According to MACE-MPA-0 (machine-learned potential), MgZn5GeO8 (Immm, orthorhombic) has a polycrystalline shear modulus in the Voigt-Reuss-Hill approximation of 56.28 GPa, a Hill-averaged Young's modulus of 149.4 GPa, a Γ-point frequency of the computational cell's topmost phonon branch of 551.2 cm-1, a ΔE_mix vs. Fm-3m Mg6GeO8 and Fm-3m Zn6GeO8 of -0.761 meV atom⁻¹, a ν_H of 0.328 and a polycrystalline P-wave velocity of 6.197 km/s.
According to PET-OMAD-S (machine-learned potential), La2Zn4Ge2CN (C2/m, monoclinic) has a polycrystalline shear modulus in the Voigt-Reuss-Hill approximation of 38.98 GPa, a Hill-averaged Young's modulus of 102.6 GPa, a Γ-point frequency of the computational cell's topmost phonon branch of 690.4 cm-1, a ΔE_mix vs. Cmcm LaZn2GeN and Cmcm LaZn2GeC of -14.45 meV atom⁻¹, a ν_H of 0.316 and a polycrystalline P-wave velocity of 4.549 km/s.
At the MACE-MPA-0 (machine-learned potential) level, Zr5Fe4Rh (P4/mmm, tetragonal) shows a polycrystalline shear modulus in the Voigt-Reuss-Hill approximation of 47.91 GPa, a Hill-averaged Young's modulus of 128.3 GPa, an elastic constant C11 of 222.9 GPa, an elastic constant C12 of 78.93 GPa, an elastic constant C13 of 92.41 GPa and an elastic constant C33 of 223.5 GPa.
According to r2SCAN meta-GGA, CdHg6SeTe2S4 (Cm) has a polycrystalline shear modulus in the Voigt-Reuss-Hill approximation of 13.08 GPa, a Hill-averaged Young's modulus of 36.01 GPa, a ΔE_mix vs. Imm2 CdHg6SeTe6 and Imm2 CdHg6SeS6 of 12.33 meV atom⁻¹, a ν_H of 0.377, a polycrystalline P-wave velocity of 3.006 km/s and a transverse wave speed c_T in a polycrystalline solid of 1.338 km/s.
According to PET-OMat-S (machine-learned potential), Pt4Au3 (R-3m, rhombohedral) has a polycrystalline shear modulus in the Voigt-Reuss-Hill approximation of 34.81 GPa, a Hill-averaged Young's modulus of 98.40 GPa, an elastic constant C11 of 266.7 GPa, an elastic constant C12 of 164.0 GPa, an elastic constant C13 of 150.1 GPa and an elastic constant C33 of 249.8 GPa.
According to EAM (force field), NiPt7Cu (Imm2, orthorhombic) has a polycrystalline shear modulus in the Voigt-Reuss-Hill approximation of 72.38 GPa, a Hill-averaged Young's modulus of 199.2 GPa, a Γ-point frequency of the computational cell's topmost phonon branch of 197.6 cm-1, a ΔE_mix vs. I4/mmm Ni8Cu and I4/mmm Pt8Cu of -63.38 meV atom⁻¹, a ν_H of 0.376 and a polycrystalline P-wave velocity of 4.312 km/s.
At the PET-OMat-S+D3(BJ) (machine-learned potential) level, In2Al5P4Sb3 (Cm, monoclinic) shows a polycrystalline shear modulus in the Voigt-Reuss-Hill approximation of 31.86 GPa, a Hill-averaged Young's modulus of 81.99 GPa, a ν_H of 0.287 and a theoretical Vickers hardness (H_v, empirical model) of 4.811 GPa.
At the SevenNet-0 (machine-learned potential) level, MgZrPtAg (F-43m, cubic) shows a polycrystalline shear modulus in the Voigt-Reuss-Hill approximation of 21.31 GPa, a Hill-averaged Young's modulus of 60.42 GPa, an elastic constant C11 of 137.2 GPa, an elastic constant C12 of 114.1 GPa, an elastic constant C44 of 32.10 GPa and a ν_H of 0.417.
At the SevenNet-l3i5 (machine-learned potential) level, Co4Hf2SiGe3 (Amm2, orthorhombic) shows a polycrystalline shear modulus in the Voigt-Reuss-Hill approximation of 39.67 GPa, a Hill-averaged Young's modulus of 110.2 GPa, a Γ-point frequency of the computational cell's topmost phonon branch of 394.1 cm-1, a ΔE_mix vs. I4/mmm Co2HfSi2 and I4/mmm Co2HfGe2 of -10.75 meV atom⁻¹, a ν_H of 0.389 and a polycrystalline P-wave velocity of 4.736 km/s.
According to DFT (PBEsol), ZnN6 (C2, monoclinic) has a polycrystalline shear modulus in the Voigt-Reuss-Hill approximation of 7.43 GPa, a Hill-averaged Young's modulus of 19.41 GPa and a ν_H of 0.307.
At the PET-OMAD-S (machine-learned potential) level, Y4CSeS (Imma, orthorhombic) shows a polycrystalline shear modulus in the Voigt-Reuss-Hill approximation of 40.53 GPa, a Hill-averaged Young's modulus of 101.8 GPa, a Γ-point frequency of the computational cell's topmost phonon branch of 434.1 cm-1, a ΔE_mix vs. Cmmm Y4CS2 and Cmmm Y4CSe2 of 13.12 meV atom⁻¹, a ν_H of 0.256 and a polycrystalline P-wave velocity of 5.024 km/s.
According to PET-OMat-S (machine-learned potential), Pt6Ni5Si (Cmmm, orthorhombic) has a polycrystalline shear modulus in the Voigt-Reuss-Hill approximation of 70.55 GPa, a Hill-averaged Young's modulus of 190.8 GPa, a ν_H of 0.352, a polycrystalline P-wave velocity of 4.474 km/s, a transverse wave speed c_T in a polycrystalline solid of 2.136 km/s and a Debye temperature derived from elastic moduli of 301.5 K.
At the PET-OMAD-S (machine-learned potential) level, Sc2MoGa5 (I4mm) shows a polycrystalline shear modulus in the Voigt-Reuss-Hill approximation of 43.49 GPa, a Hill-averaged Young's modulus of 114.8 GPa, an elastic constant C11 of 150.8 GPa, an elastic constant C12 of 87.16 GPa, an elastic constant C13 of 77.72 GPa and an elastic constant C33 of 173.8 GPa.
According to PET-OMat-S (machine-learned potential), FeRhNi2 (P4/mmm) has a polycrystalline shear modulus in the Voigt-Reuss-Hill approximation of 89.06 GPa, a Hill-averaged Young's modulus of 228.1 GPa, an elastic constant C11 of 240.1 GPa, an elastic constant C12 of 154.8 GPa, an elastic constant C13 of 130.7 GPa and an elastic constant C33 of 246.4 GPa.
At the SevenNet-l3i5 (machine-learned potential) level, Ca3MgO8 (R-3) shows a polycrystalline shear modulus in the Voigt-Reuss-Hill approximation of 26.33 GPa, a Hill-averaged Young's modulus of 71.22 GPa, a Γ-point frequency of the computational cell's topmost phonon branch of 910.6 cm-1, a ΔE_mix vs. Pa-3 MgO2 and Pa-3 CaO2 of 15.09 meV atom⁻¹, a ν_H of 0.353 and a polycrystalline P-wave velocity of 6.188 km/s.
According to Stillinger-Weber (force field), Cd4ZnHgS6 (Cm, monoclinic) has a polycrystalline shear modulus in the Voigt-Reuss-Hill approximation of 35.62 GPa, a Hill-averaged Young's modulus of 90.20 GPa, a Γ-point frequency of the computational cell's topmost phonon branch of 418.8 cm-1, a ΔE_mix vs. Imm2 Cd2HgS3 and Imm2 Cd2ZnS3 of 3.422 meV atom⁻¹, a ν_H of 0.266 and a polycrystalline P-wave velocity of 4.621 km/s.
According to MACE-MPA-0 (machine-learned potential), Zr2MnRh (P4/mmm, tetragonal) has a polycrystalline shear modulus in the Voigt-Reuss-Hill approximation of 53.30 GPa, a Hill-averaged Young's modulus of 141.5 GPa, an elastic constant C11 of 237.4 GPa, an elastic constant C12 of 86.45 GPa, an elastic constant C13 of 90.37 GPa and an elastic constant C33 of 219.6 GPa.
At the MACE-MPA-0 (machine-learned potential) level, B3AlNAsP2 (Pm) shows a polycrystalline shear modulus in the Voigt-Reuss-Hill approximation of 68.13 GPa, a Hill-averaged Young's modulus of 173.1 GPa, a Γ-point frequency of the computational cell's topmost phonon branch of 561.7 cm-1, a ΔE_mix vs. Amm2 B3AlNP3 and Amm2 B3AlNAs3 of 11.56 meV atom⁻¹, a ν_H of 0.270 and a polycrystalline P-wave velocity of 7.813 km/s.
At the MACE-MPA-0 (machine-learned potential) level, BaZnAlSi2 (I-4m2, tetragonal) (remark: doubtful: it relaxed to a cell whose proportions differ from the given one's by over 8%) shows a polycrystalline shear modulus in the Voigt-Reuss-Hill approximation of 27.94 GPa, a Hill-averaged Young's modulus of 70.50 GPa, an elastic constant C11 of 90.01 GPa, an elastic constant C12 of 27.67 GPa, an elastic constant C13 of 40.35 GPa and an elastic constant C33 of 54.52 GPa.
At the PET-OMat-S (machine-learned potential) level, MgHfPtPd (F-43m) shows a polycrystalline shear modulus in the Voigt-Reuss-Hill approximation of 38.46 GPa, a Hill-averaged Young's modulus of 105.8 GPa, an elastic constant C11 of 171.9 GPa, an elastic constant C12 of 126.8 GPa, an elastic constant C44 of 55.03 GPa and a ν_H of 0.376.
According to PET-MAD-S 1.6 (machine-learned potential), Fr2Tl3I5 (C2/m, monoclinic) has a polycrystalline shear modulus in the Voigt-Reuss-Hill approximation of 4.23 GPa, a Hill-averaged Young's modulus of 11.21 GPa, a ν_H of 0.324, a polycrystalline P-wave velocity of 1.710 km/s, a transverse wave speed c_T in a polycrystalline solid of 0.872 km/s and a Debye temperature derived from elastic moduli of 78.68 K.
According to PET-OMAD-S (machine-learned potential), K2Na2CuPdS4 (Cm) has a polycrystalline shear modulus in the Voigt-Reuss-Hill approximation of 17.59 GPa, a Hill-averaged Young's modulus of 45.35 GPa, a Γ-point frequency of the computational cell's topmost phonon branch of 328.4 cm-1, a ΔE_mix vs. Cmc21 KNaPdS2 and Cmc21 KNaCuS2 of 1.521 meV atom⁻¹, a ν_H of 0.289 and a polycrystalline P-wave velocity of 4.290 km/s.
According to PET-OMAD-S (machine-learned potential), In2AlPAs2 (I-4m2, tetragonal) has a polycrystalline shear modulus in the Voigt-Reuss-Hill approximation of 29.19 GPa, a Hill-averaged Young's modulus of 75.63 GPa, an elastic constant C11 of 108.4 GPa, an elastic constant C12 of 27.74 GPa, an elastic constant C13 of 48.82 GPa and an elastic constant C33 of 86.60 GPa.
At the DFT (PBEsol) level, trigonal Rb2GeF6 shows a polycrystalline shear modulus in the Voigt-Reuss-Hill approximation of 12.70 GPa, a Hill-averaged Young's modulus of 32.92 GPa, an elastic constant C11 of 54.69 GPa, an elastic constant C12 of 20.56 GPa, an elastic constant C13 of 14.34 GPa and an elastic constant C33 of 38.84 GPa.